Calculated properties

crystal & symmetry & theory & remark & formation energy [eV per atom] & experiment \\
\hline
Tl$_2$CrMnCl$_6$ & P4/mmm & PBE & - & -1.04 & - \\
CdSiO$_3$ & R$\bar{3}$c & PBEsol & - & -1.96 & CdSiO3 (monoclinic, P21/c): formation enthalpy = -1189 kJ/mol (298 K) \\
InGa2As3 & P63mc & PBEsol+D3(BJ) & doubtful: it includes the strain energy of another functional's geometry & -0.16 & - \\
ZnSiN$_2$ & P$\bar{6}$m2 & PBEsol+D3(BJ) & - & 0.23 & - \\
CuSbS$_2$ & Amm2 & PBEsol & - & -0.11 & CuSbS2 (Pnma): formation enthalpy = -119 kJ/mol, or -0.308 eV/atom (298 K, EMF) \\
Fe$_2$CoNi & P4/mmm & PBE & - & 0.01 & - \\
ScHf$_2$Zr & Pmm2 & PET-OMat-S (machine-learned potential) & - & 0.00 & - \\
C14 TiZn$_2$ & - & PET-OMat-S (machine-learned potential) & - & -0.20 & - \\
Y$_6$TeO$_{12}$ & R$\bar{3}$ & PBEsol & doubtful: it includes the strain energy of another functional's geometry & -3.25 & - \\
CoNiSn4 & P4/mmm & RPBE & - & 0.05 & - \\
TiCo$_6$Al$_6$ & P6/mmm & PBEsol & - & -0.40 & - \\
Li$_2$PBiO$_6$ & R3 & PBE & doubtful: it includes the strain energy of another functional's geometry & -1.59 & - \\
Ag$_2$In & P6$_3$/mmc & PBE & doubtful: it includes the strain energy of another functional's geometry & 0.02 & - \\
TiMoNb3Ru5 & Pm & PBE & - & -0.25 & - \\
ordered ZrGe$_{0.5}$Si$_{0.5}$O$_4$ & Cmmm & r2SCAN & doubtful: it includes the strain energy of another functional's geometry & -2.86 & - \\
NiCu$_2$Li & P4/mmm & PET-OMat-S (machine-learned potential) & - & -0.03 & - \\
NbV$_3$Si$_3$Ge & Pm & PBEsol & - & -0.35 & - \\
GaAlO$_3$ & R32 & PW91 & doubtful: it includes the strain energy of another functional's geometry & -2.49 & - \\
SrPbSn$_2$O$_6$ & I$\bar{4}$2m & RPBE & doubtful: it includes the strain energy of another functional's geometry & -1.57 & - \\
SnSe & F$\bar{4}$3m & rev-vdW-DF2 & - & -0.16 & SnSe (SOL-B): formation enthalpy = -22.6 kcal/mol (298 K) \\
RuPt & P4/mmm & MACE-MPA-0 (machine-learned potential) & - & 0.08 & - \\
KNa$_2$PS$_4$ & I$\bar{4}$2m & LDA & - & -1.09 & - \\
NbSTe & P-6m2 & PBE & doubtful: it includes the strain energy of another functional's geometry & -0.69 & - \\
WRe$_3$S$_3$Se$_5$ & Pm & LDA & doubtful: it includes the strain energy of another functional's geometry & -0.43 & - \\
Ba2Mn2O5 & Ima2 & PBE+U & - & -2.49 & - \\
ordered GaP$_{0.4}$As$_{0.6}$ & Imm2 & PBEsol & - & -0.35 & - \\
BiAlO$_3$ & C2/m & MACE-MPA-0 (machine-learned potential) & - & -2.06 & - \\
PbGeAs$_2$ & R3m & rev-vdW-DF2 & - & 0.13 & - \\
TiNiP$_2$S$_6$ & C2 & vdW-DF-cx & - & -0.62 & - \\
MnZn & Pm$\bar{3}$m & PET-OMat-S (machine-learned potential) & - & 0.04 & - \\
MoIr & P-3m1 & PET-OMAD-S (machine-learned potential) & - & 0.10 & - \\
Ag$_2$MnCoO$_3$ & P2$_1$2$_1$2$_1$ & PBE+U & - & -0.98 & - \\